Computed values

the gas-phase dissociation Ti(C5Me5)(OMe)2⁺ → Ti(OMe)2⁺ + C5Me5 was studied in ωB97M-V//ωB97X-D3(BJ) (remark: not checked against measurements), where its dissociation energy D_0 equals 4.22 eV.
Within PBEsol on rescaled r2SCAN geometries, a free-standing 0.4 nm thick (110) film of NiAl (Pm-3m) (2 atomic layers, 300 K, current along [1-10]) (remark: not checked against measurements) is found to have a ballistic electrical conductance per unit width with a rigid -0.2 eV shift of the Fermi level of 7.37 G₀/nm, a ballistic electrical conductance per unit width with a rigid -0.1 eV shift of the Fermi level of 7.66 G₀/nm, a ballistic electrical conductance per unit width with a rigid +0.1 eV shift of the Fermi level of 7.04 G₀/nm and a ballistic electrical conductance per unit width with a rigid +0.2 eV shift of the Fermi level of 6.43 G₀/nm.
Within r2SCAN-D4/SMD//B3LYP-D4 with 12 explicit outer waters, the ligand-exchange equilibrium [Si(C2H4NO2)(OH)3] + C2H5NO2 ⇌ [Si(C2H4NO2)2(OH)2] + H2O in water (ligand, in any protonation state: glycinate) (remark: not checked against measurements, and ωB97M-V/SMD's mean absolute error on binding constants is 1.8 log units) is found to have a log10 equilibrium constant (25 °C) of -0.5.
Within RPBE, a 4-atom Ru cluster on Rh(111) (unreacted with the surface) (remark: the same calculation in r2SCAN+rVV10 missed its lab check; its magnetic state differs between methods) is found to have an energy of the heaped or upright form less the flat-lying form of 1.14 eV.
An H atom (neighbours Ga at 1.55 Å (which has 4 O); nearest O at 2.61 and 2.65 Å) at an O vacancy holding one H (charge 0; as H on metal; the missing O was bonded to 3 Ga; nearest metals Ga at 1.7 Å, Ga at 1.9 Å, Ga at 2.5 Å, Ga at 3.3 Å and Ga at 3.3 Å) in Ga2O3 with an amorphous structure was studied in DFT-r2SCAN (remark: not checked against measurements; a learned potential made the glass; this form is never the stable one in HSE06), where its isotropic part of the ¹H hyperfine tensor equals 116 MHz, its smallest-magnitude principal value of the ¹H hyperfine tensor equals 109 MHz, its ¹H A-tensor principal value (middle by absolute value) equals 111 MHz and its ¹H A-tensor principal value (largest by absolute value) equals 127 MHz.
Within DFT-r2SCAN, a Zn atom (bonded to 4 O; 3.93 Å from the defect) at an O vacancy holding one H (charge +1; as H on metal; the missing O was bonded to 3 Ga; nearest metals Ga at 1.8 Å, Ga at 2.0 Å, Ga at 2.3 Å, Zn at 3.2 Å and Ga at 3.3 Å) in amorphous GaZnO_x (Ga/Zn = 2/1) (remark: not checked against measurements; a learned potential made the glass; without the cell's charged background, about 0.2 eV higher per unit of positive charge; with the core hole its sign may differ) is found to have a Zn 1s XPS binding energy shift (initial-state approximation) referenced to the mean of all Zn sites in the defect-free film of 0.22 eV and an initial-state chemical shift of the Zn 1s XPS binding energy from the same atom's defect-free value of 0.31 eV.
a free-standing (001) film of 6 cation layers cut from monoclinic (P21/c) ZrO2 (with 1 H2O taken up on each face per 27 Å² cell) was studied in r2SCAN+rVV10 (remark: not checked against measurements), where its surface stress f along the 5.13 Å cell axis (f > 0 for tension) equals 0.28 N/m, its tension-positive surface stress at right angles to the cell's 5.13 Å side equals 1.47 N/m and its magnitude of the surface shear stress along the 5.13 Å cell edge equals 0.59 N/m.
Within ωB97M-V//ωB97X-D3(BJ), gaseous Pd(acac)2⁻ (anion of: bis(acetylacetonato)palladium) is found to have a ground-state spin multiplicity (2S + 1) of 2.
cyclo[C(CHC)CHCHCHCH]* → CHCHCHC(CH)CHC* on Ru(0001) was studied in r2SCAN+rVV10//rev-vdW-DF2 (remark: the same calculation in rev-vdW-DF2 missed its lab check), where its activation barrier relative to the adsorbed reactant equals 1.00 eV.
the [Co(H2O)6]³⁺ complex in water (octahedral structure, 2S + 1 = 1) was studied in B3LYP-D4/C-PCM with 12 explicit outer waters, where its mean Co–O(aqua) distance equals 1.920 Å, its average number of hydrogen bonds donated to outer-sphere water molecules equals 12 and its average number of H-bonds accepted from outer-shell waters equals 1.
A freestanding 3.06-nm-thick (110)-oriented thin film of gold (Fm-3m, #225) (21-atomic-layer film with current flowing along [1-10] at 300 K) was studied in PBEsol on rescaled r2SCAN geometries (remark: not checked against measurements), where its ballistic conductance per unit width equals 36.0 G₀/nm, its ballistic conductance per unit cross-sectional area equals 0.921 ×10¹⁵ S/m², its ballistic conductance per area normalized to the bulk value equals 1.00 and its σ/σ_bulk in the constant relaxation time approximation with τ = τ_bulk equals 0.923.
the gas-phase reaction [GaH2(OMe)]2 → 2 GaH2(OMe) was studied in PBE0-D3(BJ) (remark: not checked against measurements), where its ΔH_diss at 298 K equals 181.4 kJ/mol and its entropy of reaction at 298 K and 1 bar equals 186 J/(mol K).
Within ωB97M-V/SMD//B3LYP-D4, the fifth transition state in the aqueous cleavage of the Si-N bond of Si(NH2)2(OH)-NHSiH3 (a cluster model of silicon nitride) by water (helped by H2PO4⁻) (3 further explicit waters, etchant at 1 mol/L, associative path; at this point: Si-O breaks) is found to have a Wiberg bond index (WBI) for the Si-N bond to the departing group of 0.74, an IAO net charge q(Si) of the central atom of 1.79 e and an intrinsic atomic orbital (IAO) charge of the departing nitrogen of -1.20 e.
The reaction [C5H7O2]* + MoCp2H2 → H* + [C5H7O2]MoH(C5H5)2 (MoCp2H2 = bis(cyclopentadienyl)dihydridomolybdenum) at a full inhibitor layer of acetylacetone (enol) (bound by Hacac + OH* → C5H7O2* + H2O; 3.6 per nm²) on amorphous Al2O3 with 7.2 OH per nm² (1.11 nm² cell, gas at 10 Pa) was studied in transition-state theory on rev-vdW-DF2//r2SCAN+rVV10 (remark: not checked against measurements; from a constrained structure, not a true saddle; one patch of a glass that a learned potential made; the slab has a lower form; with estimated vibrations), where its log10 k_fwd (k_fwd in s⁻¹, adsorbed reactant) at 250 °C equals -71.6.
Within DFT-r2SCAN, V_O in a-In-Zn-O (In:Zn = 1:1) (E_F = E_CBM, μ = ½E(O2)) (remark: a learned potential made the glass; not checked against measurements; some of its traps are shallow in r2SCAN, and may ionise in a larger cell) is found to have a standard deviation of the site-dependent formation energy for the charge state q = 0 of 0.34 eV.
Within r2SCAN molecular dynamics, the recoil ejection of W from the surface of initially bare W(110), then modified (added H: 14.2 per nm²) (kick along the outward normal to the W atom, which has 10 W-W and 3 W-H bonds to the surface and lies 1.10 Å below the highest atom, 0.85 nm² cell at 0 K, one trajectory after a recoil of 11.39 eV) is found to have a height of the W atom above its initial position at 170.9 fs of 3.50 Å, a height of the W atom above its initial position at 227.29 fs of 4.00 Å and a height of the W atom above its initial position at 296.69 fs of 4.50 Å.
Within DFT-r2SCAN, the (22-41)[1-100] symmetric tilt grain boundary in hcp Ti (remark: this method missed its lab check) is found to have a γ_GB of 0.636 J/m² and an excess volume per area, ΔV/A of 0.09 Å.
Within DLPNO-CCSD(T)/CBS//B3LYP-D4 plus ωB97M-V/SMD solvation with no outer waters, the aqueous equilibrium [Zn(H2O)6]²⁺ + C3H3N2⁻ ⇌ [Zn(C3H4N2)(OH)(H2O)3]⁺ + 2 H2O (ligand, in any protonation state: imidazole) (remark: the same calculation in ωB97M-V/SMD missed its lab check; the method's mean absolute error on like measurements is 9.5 log units) is found to have a common logarithm of the equilibrium binding constant at 25 °C of 14.9.
nitrogen substituting for oxygen in amorphous indium gallium oxide with In:Ga = 1:1 (O site originally coordinated by Ga (2.02 Å) and three In (2.09, 2.17 and 2.33 Å)) was studied in DFT-r2SCAN (remark: a learned potential made the glass; not checked against measurements, and a related check on crystals missed; a single hole may be bound too weakly; one site in one model), where its effective U parameter (correlation energy) equals -0.24 eV.
Within PBE0-D3(BJ)//ωB97X-D3(BJ), the gas-phase ion-pair formation e⁻ + ZrF3(NMe2) → ZrF2(NMe2)⁺ + F⁻ + e⁻ (remark: not checked against measurements) is found to have a thermochemical threshold at 0 K of 9.95 eV.
Within r2SCAN-D4//ωB97X-D3(BJ), gaseous Zr(NH2)⁺ (triplet, cation of: amidozirconium) (remark: the singlet is spin-contaminated, so the true gap is probably about twice this) is found to have an electronic energy difference (singlet minus triplet) of 0.24 eV.
an isolated pair of neutral Be and Xe atoms (lowest electronic state found, relative to the separate atoms) was studied in scalar-relativistic ωB97M-V (remark: not checked against measurements), where its interaction potential at an internuclear distance of 2.6 Å equals 0.661 eV, its interaction potential at an internuclear distance of 2.8 Å equals 0.401 eV, its interaction potential at an internuclear distance of 3 Å equals 0.232 eV, its interaction potential at an internuclear distance of 3.25 Å equals 0.106 eV, its interaction potential at an internuclear distance of 3.5 Å equals 0.039 eV and its interaction potential at an internuclear distance of 3.75 Å equals 0.005 eV.
Within PBEsol ΔSCF on r2SCAN geometries, an O atom (bonded to 3 Hf at 1.99 to 2.15 Å; 4.1 Å into the amorphous HfO2 from the electrode's outer plane) in a stack of TiN(001)/a-HfO2/TiN(001) MIM structure with 5.2 added oxygen atoms per nm² (remark: atoms' shifts narrowly missed their lab check; one small model of the interface; the stack has a lower, rebuilt form; the shift's zero is unsure by a few tenths of an eV) is found to have a core-level shift (CLS) of O 1s from its mean binding energy in amorphous HfO2 between 3 and 5.5 Å from the metal of -0.41 eV, an initial-state term of ΔE_B(O 1s) relative to the mean E_B at 3–5.5 Å from the metal in the a-HfO2 of -0.42 eV and an O 1s binding-energy shift due to final-state effects (reference: average line in amorphous HfO2, 3 to 5.5 Å from the metal) of 0.01 eV.
Within LAK, Mg (I4/mmm) (r2SCAN structure) (remark: in the main functional it relaxed into a higher symmetry; the lattice has imaginary phonons at 295 K in one or more functionals) is found to have an a-axis ρ₀λ figure of merit in the constant-mean-free-path approximation of 8.25 ×10⁻¹⁶ Ω m², a ρ₀λ product along c (constant mean free path approximation) of 8.26 ×10⁻¹⁶ Ω m² and a ρλ (constant λ, from direction-averaged σ) of 8.25 ×10⁻¹⁶ Ω m².